Crystal & Symmetry & Method & Remark & Result \\
\hline
Ca3SiO5 & P63mc & r2SCAN meta-GGA & signs depend on the cell's orientation & nonlinear optical coefficient d$_{33}$ -0.95 pm/V; nonlinear optical coefficient d$_{31}$ 0.68 pm/V \\
Cd$_{4}$OS$_{3}$ & Pmn2$_{1}$ & r2SCAN meta-GGA & - & peak center of the strongest Raman line 166 1/cm; integrated intensity of the strongest Raman line as a percentage of the total 51; Raman efficiency (strongest line) 220 ×10⁻⁹ per cm per sr; Raman scattering efficiency integrated over the whole spectrum 440 ×10⁻⁹ per cm per sr; average electronic dielectric constant 5.58 \\